Simulation summary

Within PET-OMat-S (machine-learned potential), CaLaCuSe3 (P21/m) is found to have a Hill-averaged shear modulus GH of 18.52 GPa, an E_VRH of 48.87 GPa, a largest normal-mode wavenumber at the simulation cell's Brillouin-zone center of 189.7 cm-1, a Poisson's ratio from the Hill-averaged bulk and shear moduli of 0.319, an aggregate compressional wave velocity VP of 3.718 km/s and an isotropic aggregate VS of 1.915 km/s. Within r2SCAN, ordered Hf₀.₅Ti₀.₅Cr₂ (Pmma) (2/2 superlattice) is found to have a B0 of 206 GPa. Mg4ZnSiAl4 (Pmmm) (1 + 1 superlattice) was studied in PBEsol, where its density equals 2.759 g/cc, its mean distance to the closest neighbouring atom equals 2.777 Å, its mean nearest-neighbour (NN) distance of zinc for a coordination number of 12 equals 2.968 Å and its mean nearest-neighbour (NN) distance of silicon for a coordination number of 12 equals 2.958 Å. Within HSE06, NiPd₂PtSi₂ (P2₁/m) (2/2 superlattice) is found to have a volume per atom of 13.7 Å³/atom. ordered MnRhCoAl₀.₅Ga₀.₅ (P4̄m2) (2/2 superlattice) was studied in HSE06, where its computed E_gap equals 0.00 eV. Ge₂N₄OSSi₂ (Cm) (2/2 superlattice) was studied in r2SCAN, where its effective mass of electrons equals 0.41 m₀. Within TASK, a 2D sheet of NiO₂ (bilayer, 180° twist, O on top of O) is found to have a computed lowest direct bandgap of 1.875 eV. Within PBEsol, IrMg₂RuZn₂ (Cm) (2/2 superlattice) is found to have a density of 9.000 g/cc, a mean distance to the closest neighbouring atom of 2.659 Å, a cell length a of 13.54 Å, a length of lattice vector b of 2.984 Å, a c of 8.630 Å and an angle between the a and c axes of the conventional cell of 90.05 °.